First-principles data

Within r2SCAN+rVV10, rocksalt-structured Al0.67Sc0.33N with substitutional Y at a cation fraction of 2.08% (no applied stress, one SQS realization with cell contents Al31Sc16YN48) is found to have a Bader charge of Al (average) of 2.52 e, a Bader charge of Sc (average) of 1.89 e, a Bader charge of Y (average) of 1.95 e and a Bader charge of N (average) of -2.30 e.

lithium- and hafnium-codoped wurtzite AlN, with 12.5% and 25% of cation sites occupied, respectively (no applied stress, one SQS realization with cell contents Al30Hf12Li6N48) was studied in r2SCAN+rVV10, where its Bader charge of Al (average) equals 2.49 e, its Bader charge of Li (average) equals 0.88 e, its Bader charge of Hf (average) equals 2.32 e and its Bader charge of N (average) equals -2.25 e.